DFT results

[r2SCAN] monoclinic Ba2 C2 Cl1 in No. 15: cell volume per atom = 26 Å³/atom
[rVV10] hexagonal Xe in No. 194, under 4 GPa: cell volume per atom = 41 Å³/atom
[vdW-DF-cx] K2SnF6 in P-3m1: cell volume per atom = 16 Å³/atom
[rVV10] C7H8N4Te in P21: cell volume per atom = 11 Å³/atom
[PET-MAD-S 1.6 (machine-learned potential)] monoclinic In2 Mg1 Se2 Te2 in No. 5: cell volume per atom = 32 Å³/atom
[vdW-DF2] tetragonal copper indium tin antimonide Cu4InSn2Sb in No. 139: cell volume per atom = 23 Å³/atom
[PBEsol] monoclinic Ag4 C1 S6 Si1 in No. 6: cell volume per atom = 20 Å³/atom
[r2SCAN] KGaGeO4 in C2: cell volume per atom = 16 Å³/atom
[MACE-MPA-0 (machine-learned potential)] trigonal zinc tantalum niobium oxide Zn4TaNbO9 in No. 158: cell volume per atom = 11 Å³/atom
[SCAN] tetragonal cesium gold fluoride CsAuF4 in No. 123: cell volume per atom = 19 Å³/atom
[r2SCAN] SrAg6As2 in P4/mmm, at 3 GPa: cell volume per atom = 19 Å³/atom
[r2SCAN] monoclinic palladium silicide PdSi2 in No. 12: cell volume per atom = 16 Å³/atom
[PBEsol] rhombohedral Au-Ag compound AuAg6 in No. 166, under 7.5 GPa: cell volume per atom = 16 Å³/atom
[PBEsol] spinel CoFe2O4, under 6 GPa (remark: doubtful): cell volume per atom = 9 Å³/atom
[PBEsol] Lu3CoO in R-3c: cell volume per atom = 17 Å³/atom
[PBEsol] Ni3Ag2Ga in Cmmm: cell volume per atom = 13 Å³/atom